Computed values

[r2SCAN+rVV10 with HSE06 band edges] orthorhombic YGe(111)/rhombohedral Ba3As2O8(01-15) interface (remark: this method failed a lab check: a barrier's change between two metals on one substrate): n-type Schottky barrier = 1.10 eV, p-type Schottky barrier = 5.17 eV
[r2SCAN with HSE06 band edges] Zr5Si3/ZnS(001) interface (remark: this method failed a lab check: a barrier's change between two contacts on one III–V crystal; this method failed a lab check: a barrier's change between two nitrides or other such compounds on Si or Ge): n-type Schottky barrier = 1.19 eV, p-type Schottky barrier = 2.17 eV
[r2SCAN+rVV10 with HSE06 band edges] Ti(10-11)/1L-ZrSe3 (remark: the sheet didn't stay whole; this method failed a lab check: a barrier's change between two contacts, against spectra): n-type Schottky barrier = 0.109 eV, p-type Schottky barrier = 1.12 eV
[r2SCAN+rVV10] C2/m TaAs2(100) on C2/c Ta2O5(110), fit 2 (remark: this method failed a lab check: work of separation): interfacial work of separation = 0.981 J m-2
[r2SCAN] Ta5Sb4 [I4/m]: net spin moment = 0.00 μB per atom
[r2SCAN+rVV10 with HSE06 band edges] tetragonal CuGaS2(110) with a rhombohedral Sr2NBr(10-11) overlayer: VBO (Sr2NBr − CuGaS2) = 1.36 eV, CBO (Sr2NBr − CuGaS2) = 2.06 eV
[r2SCAN+rVV10 with HSE06 band edges] 1L-ZnPS3/1L-PtSeS (remark: this method failed a lab check: barrier for holes): VBO (PtSeS − ZnPS3) = 0.0810 eV
[r2SCAN+rVV10 with HSE06 band edges] HfTe2/1L-WSSe (Se side down) (remark: this method failed a lab check: a barrier's change between two contacts, against spectra): n-type Schottky barrier = 1.52 eV, p-type Schottky barrier = 0.407 eV
[r2SCAN+rVV10 with HSE06 band edges] tetragonal K2PtCl4(001) with a cubic Xe(100) overlayer: VBO (Xe − K2PtCl4) = -3.40 eV, CBO (Xe − K2PtCl4) = 0.498 eV
[r2SCAN+rVV10 with HSE06 band edges] orthorhombic YAlO3(100) with a sillenite Bi12GeO20(110) overlayer: VBO (Bi12GeO20 − YAlO3) = 0.967 eV, CBO (Bi12GeO20 − YAlO3) = -3.02 eV
[r2SCAN+rVV10] film of orthorhombic GeSe(100) on tetragonal SnO2(101), coincidence cell 2: interfacial work of separation = 0.784 J m-2, shortest film–substrate distance = 1.91 Å, interface dipole Δ = -0.888 eV
[r2SCAN+rVV10 with HSE06 band edges] bcc K(111)/orthorhombic Y3TaO7(110) interface (remark: this method failed a lab check: a barrier's change between two metals on one substrate): n-type Schottky barrier = 0.640 eV, p-type Schottky barrier = 4.43 eV